Simulation summary

Task: estimate the HSE06 ΔSCF on r2SCAN+rVV10 geometries result for an N atom (in C6H18N3Zr; bonded to 2 C and Zr, and to Hf of the surface; one of 2 alike) of reacted Zr(NMe2)4 (split into C6H18N3Zr (on Hf and O) and C2H7N (with H from the slab, with no bond to the surface)) on hydroxylated monoclinic HfO2(-111), with 2.3 terminal OH and 2.3 bridging OH per nm² (coverage 0.76 per nm²) (remark: not checked against measurements; other products may be lower).
Answer: change in N 1s binding energy from that of N bonded to 2 C and Zr in tetrakis(dimethylamino)zirconium vapour 0.24 eV

Task: estimate the RPBE ΔSCF on r2SCAN+rVV10 geometries result for an N atom (in C8H24N4Ta; bonded to 2 C and Ta) of the adsorbed product of the step Ta(NMe2)5 → Ta(NMe2)4* + NMe2* on pristine Mo(110) (adsorbed at a surface density of 0.89 × 10¹⁴ per cm²) (remark: not checked against measurements; the product may have lower forms; the hole is probably overscreened in this small cell; a charge-transfer final state, so the main line may lie higher).
Answer: N 1s core-electron binding energy shift ΔCEBE relative to the mean over non-equivalent N atoms with 2 C and Ta as bonded neighbours in Ta(NMe2)5 vapour, after adding the work function of the surface without the adsorbate 0.23 eV

Task: estimate the r2SCAN ΔSCF on r2SCAN+rVV10 geometries result for an N atom (bonded to 2 C and Hf, and to Al of the surface) of intact adsorbed HfCp(NMe2)3 on clean (110)-oriented NiAl surface (adsorbed at a surface density of 1.08 × 10¹⁴ per cm²) (remark: not checked against measurements; the hole is probably overscreened in this small cell).
Answer: chemical shift ΔE_b of the N 1s core level, vacuum-referenced by adding the adsorbate-free surface's work function, relative to N bound to 2 C and Hf in an isolated HfCp(NMe2)3 molecule 0.68 eV and final-state (screening) part of the N 1s shift (relative to N bonded to 2 C and Hf in gaseous HfCp(NMe2)3, after adding the adsorbate-free surface's work function) -1.69 eV

Q: What does HSE06 ΔSCF on r2SCAN+rVV10 geometries give for an N atom (in C4H11N2, which has no bond to the surface; bonded to H and 2 C; donating an H bond to O; N-C 1.32 to 1.45 Å) of reacted N,N'-dimethylacetamidine (turned into C4H11N2 (with H from the slab, with no bond to the surface)) on α-cristobalite SiO2(101) surface with 4.9 single silanol groups per nm² (adsorbed at a surface density of 0.61 × 10¹⁴ per cm²) (remark: not checked against measurements; other products may be lower)?
A: The core-level N 1s binding-energy shift (relative to N bonded to H and 2 C in gaseous HMe-amd) is 1.25 eV.

Q: What does HSE06 ΔSCF on r2SCAN+rVV10 geometries give for an N atom (in C8H24N4Ta; bonded to 2 C and Ta; one of 3 alike) of reacted Ta(NMe2)5 (split into C6H18N3Ta (on Si) and 2 × C2H6N (on Si)) on clean (100) surface of silicon with p(2×2) ordering of buckled dimers (adsorbed at a surface density of 0.85 × 10¹⁴ per cm²) (remark: not checked against measurements; other products may be lower)?
A: The core-level N 1s binding-energy shift (relative to N bonded to 2 C and Ta in gaseous Ta(NMe2)5, the mean over its unlike such atoms) is 1.47 eV.

Q: What does r2SCAN ΔSCF on r2SCAN+rVV10 geometries give for an N atom (in C2H6N; bonded to 2 C, and to Ge of the surface) of the adsorbed product of the step Hf(NMe2)4 → Hf(NMe2)3* + NMe2* on bare Ge(100), with buckled dimers (p(2×2)) (coverage 0.78 per nm²) (remark: not checked against measurements; the product may have lower forms)?
A: The N 1s binding energy minus that of N bonded to 2 C and one Hf in Hf(NMe2)4 gas is -0.39 eV, the initial-state N 1s CLS vs N bonded to 2 C and Hf in Hf(NMe2)4(g) is 1.38 eV and the part of the N 1s core-level shift arising from screening of the core hole, referenced to N bonded to 2 C and Hf in tetrakis(dimethylamino)hafnium vapor is -1.77 eV.

Q: What does PBEsol ΔSCF on r2SCAN+rVV10 geometries give for an N atom (bonded to 2 H and 2 C) of intact adsorbed HNMe2 on TiN(111) slab capped by a complete O plane in place of the next N plane, with one O–H bond per three capping O atoms (adsorbed at a surface density of 1.08 × 10¹⁴ per cm²) (remark: not checked against measurements; an idealized termination; at best metastable, as a reacted form is lower; the hole is probably overscreened in this small cell)?
A: The core-level N 1s binding-energy shift (relative to N bonded to H and 2 C in gaseous HNMe2, after adding the adsorbate-free surface's work function) is 0.29 eV.

Q: What does HSE06 ΔSCF give for an N atom (bonded to 3 Si at 1.68 to 1.75 Å; 3.9 Å into the amorphous Si3N4 from the interface) in a stack of amorphous Si3N4 with an amorphous Al2O3 overlayer (remark: atoms' shifts narrowly missed their lab check; one small model of the interface)?
A: The N 1s core-level shift with respect to the mean binding energy in the a-Si3N4 interior is 0.13 eV.

Task: estimate the r2SCAN ΔSCF on r2SCAN+rVV10 geometries result for an N atom (in C4H12N2Ti; bonded to 2 C and Ti, and to Ti of the surface) of the adsorbed product of the step O-H* + O-Ti(NMe2)3* → (O)2Ti(NMe2)2* + HNMe2 (earlier: Ti(NMe2)4 binds at O-H and loses NMe2 as HNMe2) on hydroxyl-covered anatase TiO2(001) with a terminal OH density of 4.7 × 10¹⁴ cm⁻² (adsorbed at a surface density of 0.78 × 10¹⁴ per cm²) (remark: not checked against measurements; the real surface's full reconstruction is left out; the product may have lower forms).
Answer: N 1s CLS vs. N bonded to 2 C and Ti in gaseous tetrakis(dimethylamido)titanium(IV) 0.82 eV, initial-state part of the N 1s shift (relative to N bonded to 2 C and Ti in gaseous Ti(NMe2)4) 2.09 eV and final-state (screening) part of the N 1s shift (relative to N bonded to 2 C and Ti in gaseous Ti(NMe2)4) -1.27 eV

Q: What does RPBE ΔSCF on r2SCAN+rVV10 geometries give for an N atom (bonded to H and 2 C, and to Ir of the surface) of intact adsorbed pyrrole on (2×2) phase of fcc-site O on Ir(111) at 1/4 ML coverage (adsorbed at a surface density of 0.98 × 10¹⁴ per cm²) (remark: not checked against measurements; a bond of the surface opens)?
A: The core-level N 1s binding-energy shift (relative to N bonded to H and 2 C in gaseous pyrrole, after adding the adsorbate-free surface's work function) is -1.08 eV.

Q: What does PBEsol ΔSCF on r2SCAN+rVV10 geometries give for an N atom (in C6H18N3Ti; bonded to 2 C and Ti, and to W of the surface; one of 2 alike) of the adsorbed product of the step Ti(NMe2)4 → Ti(NMe2)3* + NMe2* on bare W(110) (coverage 0.88 per nm²) (remark: not checked against measurements; the product may have lower forms)?
A: The N 1s core-level shift (CLS) from N bonded to 2 C and one Ti in an isolated TDMAT molecule, referred to the vacuum level by adding the adsorbate-free slab's work function is 0.53 eV.

Q: What does HSE06 ΔSCF on r2SCAN+rVV10 geometries give for an N atom (bonded to 2 C and Si, and to Al of the surface; one of 2 alike) of intact adsorbed SiMe2(NMe2)2 on clean (0001)-oriented α-Al2O3 surface (adsorbed at a surface density of 0.73 × 10¹⁴ per cm²) (remark: not checked against measurements; at best metastable, as a reacted form is lower)?
A: The nitrogen 1s core-level shift (CLS) vs. the N atom with 2 C and one Si as nearest neighbours in the free SiMe2(NMe2)2 molecule is 1.68 eV.

Q: What does r2SCAN ΔSCF give for the B-vacancy pair (B_Ga–Va_Ga) in gallium nitride (charge -3, atom: N with 1 B at 1.50 Å and 2 Ga at 1.90 Å, 1.5 Å from the defect) (remark: such values missed their lab check)?
A: The N 1s core-level shift relative to the perfect crystal is -2.22 eV, the initial-state component of the nitrogen 1s XPS chemical shift, referenced to the defect-free host is -2.40 eV and the final-state relaxation contribution to the N 1s BE shift from the perfect-lattice value is 0.18 eV.

Q: What does HSE06 ΔSCF on r2SCAN geometries give for the N-Si pair (N_As–Si_As) in gallium arsenide (charge -1, atom: N with 4 Ga at 2.05 to 2.10 Å, part of the defect) (remark: such values missed their lab check; one k-point can split like atoms by about 0.3 eV)?
A: The N 1s core-level binding energy shift relative to substitutional N on the As site in charge state 0 is -0.28 eV.

Task: estimate the PBEsol ΔSCF on r2SCAN+rVV10 geometries result for an N atom (in C2H6N; bonded to 2 C, and to Ru of the surface) of reacted W(NtBu)2(NMe2)2 (split into C10H24N3W (on Ru) and C2H6N (on Ru)) on pristine Ru(0001) (adsorbed at a surface density of 0.63 × 10¹⁴ per cm²) (remark: not checked against measurements; other products may be lower).
Answer: core-level N 1s binding-energy shift (relative to N bonded to 2 C and W in gaseous W(NtBu)2(NMe2)2, after adding the adsorbate-free surface's work function) -0.68 eV

Q: What does r2SCAN ΔSCF give for the N-N pair (N_O–N_O) in beta-gallium oxide (charge 0, on the O site with 3 Ga at 1.84 to 1.94 Å, atom: N with 1 N at 1.54 Å and 3 Ga at 1.94 to 2.03 Å, part of the defect) (remark: such values missed their lab check)?
A: The N 1s core-level binding energy shift relative to substitutional N on the O site in charge state -1 is 2.87 eV, the initial-state contribution to the N 1s core-level shift relative to substitutional N on the O site in charge state -1 is 2.83 eV and the final-state screening term in ΔE_B(N 1s) relative to N_O(q = -1) is 0.04 eV.

Task: estimate the HSE06 ΔSCF on r2SCAN+rVV10 geometries result for an N atom (in C2H6N; bonded to 2 C, and to Al of the surface) of reacted SiH(NMe2)3 (split into C4H13N2Si (on Al and N) and C2H6N (on Al)) on clean (10-10)-oriented AlN surface (adsorbed at a surface density of 1.08 × 10¹⁴ per cm²) (remark: not checked against measurements; other products may be lower).
Answer: N 1s core-level shift (CLS) referenced to N with 2 C and one Si as bonded neighbors in the free tris(dimethylamino)silane (3DMAS) molecule -1.28 eV

Q: What does r2SCAN ΔSCF on HSE06 geometries give for an N atom (bonded to 4 Ga at 1.95 to 1.98 Å; 1.2 Å into the GaN from the interface at the Ga face (0001) of GaN) in a stack of Si3N4 on polar-face GaN (remark: atoms' shifts narrowly missed their lab check; one small model of the interface)?
A: The N 1s core-electron binding energy shift (ΔCEBE), with the GaN interior average set to zero is 0.00 eV.

Task: estimate the PBEsol ΔSCF on HSE06 geometries result for an N atom (bonded to 1 H at 1.01 Å and 2 Si at 1.73 to 1.74 Å; 0.9 Å into the amorphous Si2N2O from the interface) in a stack of Si2N2O on (001)-oriented Si (remark: atoms' shifts narrowly missed their lab check; one small model of the interface).
Answer: N 1s core-level shift with respect to the mean binding energy in the a-Si2N2O interior -0.34 eV, initial-state (IS) term of the N 1s core-level shift (CLS) with the mean line inside the amorphous Si2N2O taken as zero -0.17 eV and ΔBE(N 1s) from final-state screening (vs. a-Si2N2O interior average) -0.17 eV

Task: estimate the r2SCAN ΔSCF result for the P-P pair (P_Si–P_Si) in beta-silicon nitride (charge -2, atom: N with 1 P at 1.53 Å and 1 Si at 1.66 Å, 1.5 Å from the defect) (remark: such values missed their lab check).
Answer: ΔE_B(N 1s) relative to the same site in the perfect lattice -2.08 eV, N 1s binding energy minus its site-averaged value in the defect-free lattice -2.38 eV, initial-state component of the nitrogen 1s XPS chemical shift, referenced to the same crystallographic site in the defect-free host -2.03 eV and final-state contribution to the N 1s core-level shift relative to the same site in the perfect crystal -0.05 eV

Q: What does PBEsol ΔSCF on r2SCAN+rVV10 geometries give for an N atom (in C8H21N2Si; bonded to H, C and Si, and to Ti of the surface; one of 2 alike) of reacted SiH2(NHtBu)2 (split into C8H21N2Si (on Si and Ti) and H (on Si)) on bare (001) surface of C54-TiSi2 (adsorbed at a surface density of 0.64 × 10¹⁴ per cm²) (remark: not checked against measurements; the thin slab distorts; the surface is metastable, as it has a lower form; other products may be lower)?
A: The core-level N 1s binding-energy shift (relative to N bonded to H, C and Si in gaseous SiH2(NHtBu)2, after adding the adsorbate-free surface's work function) is -0.67 eV.

Q: What does r2SCAN ΔSCF on HSE06 geometries give for an N atom (bonded to 1 H at 1.03 Å and 3 Si at 1.80 to 1.83 Å; bonded to the added H; 1.9 Å into the amorphous Si4O5N2 from the interface) at interstitial H (charge +1; 1.7 Å into the amorphous Si4O5N2 from the interface) in a stack of Si4O5N2 on (001)-oriented Si (remark: atoms' shifts narrowly missed their lab check; one small model of the interface)?
A: The ΔBE(N 1s) vs. the interior mean of defect-free amorphous Si4O5N2 is 2.07 eV.

Task: estimate the r2SCAN ΔSCF on HSE06 geometries result for an N atom (bonded to 3 Ga at 1.95 to 1.97 Å and 1 Hf at 2.29 Å; 0.9 Å into the GaN from the interface at the N face (000-1) of GaN) in a stack of HfO2 on GaN(0001) (remark: atoms' shifts narrowly missed their lab check; one small model of the interface).
Answer: N 1s core-electron binding energy shift (ΔCEBE), with the GaN interior average set to zero -0.35 eV

Q: What does PBEsol ΔSCF on r2SCAN+rVV10 geometries give for an N atom (bonded to 2 C, and to Cu of the surface) of intact adsorbed pyridine on bare Cu(100) (coverage 0.99 per nm²) (remark: not checked against measurements)?
A: The core-level N 1s binding-energy shift (relative to N bonded to 2 C in gaseous pyridine, after adding the adsorbate-free surface's work function) is -1.85 eV.